Simulation summary

Q: What does LDA give for a (110) slab of orthorhombic CsIO3 (space group No. 31) (film thickness 15.0 Å)?
A: The ionisation energy is 5.9 eV.

Task: estimate the r²SCAN result for Ca5Pb3 (space group P63/mcm).
Answer: lattice parameter a 9.421 Å and c-axis lattice parameter 6.901 Å

Task: estimate the LDA result for a (110) slab of bcc Fe (space group No. 229) (film thickness 11.8 Å).
Answer: magnetization M 2.1 Bohr magnetons per atom

Task: estimate the r2SCAN+D3(BJ) result for Te substituting for S (TeS) (site 7 of 8) in trigonal HfNbSn2S8 (space group No. 156) (1 of 24 replaced).
Answer: lattice parameter a 3.608 Å, c-axis lattice parameter 24.08 Å, average nearest-neighbor distance at the 3-coordinate dopant site 2.840 Å and change in average atomic volume 2.345 %

Task: estimate the SOGGA11 result for Al substituting for Mg (AlMg) (9-fold site) in monoclinic Mg2AuGa2 (space group No. 12) (1 of 12 replaced) (remark: doubtful: it includes the strain energy of another functional's geometry).
Answer: substitution energy 0.5 eV

Q: What does HSE give for rhombohedral Sc3In2Al2N7 (space group No. 166)?
A: The calculated widest band gap in the vicinity of the Fermi level is 1.745 eV and the calculated energy separation between the highest filled and lowest empty states is 1.745 eV.

Task: estimate the r²SCAN result for monoclinic Cd5STe2Se2 (space group No. 8).
Answer: formation enthalpy -0.5 eV atom⁻¹

Task: estimate the mBEEF result for a neutral vacant In site (VIn) in monoclinic Y2InAlN4 (space group No. 6) (32-atom host supercell).
Answer: total magnetic moment per cell 3 μB and largest on-site spin moment 0.521 μB